Q: What does ωB97M-V without VV10//ωB97X-D3(BJ) give for gaseous Sn(OAc) (name: (acetato)tin)?
A: The net dipole moment is 0.68 D.

Task: estimate the PBE0-D3(BJ) result for gaseous SiCl3CH2CHCH2.
Answer: molecular dipole 1.79 D, E(HOMO) -7.66 eV, theoretical ΔE_HOMO-LUMO 7.11 eV, zero-point vibration energy 200.7 kJ mol⁻¹ and standard molar entropy at 298 K 408 J/(mol K)

Q: What does PBE0-D3(BJ) give for gaseous WOCl3?
A: The molecular dipole is 1.32 D, the E(HOMO) is -6.50 eV, the theoretical ΔE_HOMO-LUMO is 2.83 eV, the zero-point vibration energy is 17.6 kJ mol⁻¹ and the standard molar entropy at 298 K is 380 J/(mol K).

Q: What does ωB97M-V without VV10//ωB97X-D3(BJ) give for gaseous GaMe2(NMe3) (name: dimethyl(trimethylamine)gallium)?
A: The net dipole moment is 4.29 D.

Task: estimate the ωB97M-V without VV10//ωB97X-D3(BJ) result for gaseous RhHCl (name: chlorohydridorhodium).
Answer: net dipole moment 4.45 D

Task: estimate the rev-vdW-DF2 result for gaseous In(C4H10NO)(Me)2 (C4H10NO has SMILES CNCCC[O-]) (from the crystal with space group P21, 2 formula units per primitive cell, hypothetical packing copied from the Ga analogue).
Answer: permanent electric dipole moment (μ) 4.51 D, lowest harmonic frequency ω_min 11 cm⁻¹, mean In-O bond length 2.077 Å, mean In-C bond length 2.173 Å and mean In-N bond length 2.403 Å

Task: estimate the ωB97M-V without VV10//ωB97X-D3(BJ) result for gaseous AlH(NH2)2 (name: diamidohydridoaluminium).
Answer: net dipole moment 1.10 D

Q: What does ωB97M-V without VV10//ωB97X-D3(BJ) give for gaseous W(OH) (name: hydroxotungsten) (remark: a ground state's spin is unsure)?
A: The net dipole moment is 1.02 D.

Q: What does rev-vdW-DF2 give for gaseous MoCl5, the monomer of Mo2Cl10 (from the crystal with space group Pnma, 4 formula units per primitive cell)?
A: The permanent electric dipole moment (μ) is 0.62 D and the lowest harmonic frequency ω_min is 50 cm⁻¹.

Task: estimate the ωB97M-V without VV10//ωB97X-D3(BJ) result for gaseous BH2(NHMe) (name: (methylamino)borane).
Answer: net dipole moment 2.02 D

Task: estimate the PBE0-D3(BJ) result for gaseous P(SMe)3.
Answer: permanent electric dipole moment 0.74 D, orbital energy of the HOMO -6.47 eV, theoretical E_gap (HOMO-LUMO) 5.80 eV, zero point energy 312.3 kJ mol⁻¹, standard molar entropy at 298 K 451 J/(mol K) and harmonic ν̃ of the most intense IR band 3061 cm⁻¹

Task: estimate the PBE0-D3(BJ) result for gaseous BiH2(NH2).
Answer: permanent electric dipole moment 1.32 D, orbital energy of the HOMO -7.25 eV, theoretical E_gap (HOMO-LUMO) 6.30 eV, zero point energy 98.9 kJ mol⁻¹, standard molar entropy at 298 K 295 J/(mol K) and harmonic ν̃ of the most intense IR band 1768 cm⁻¹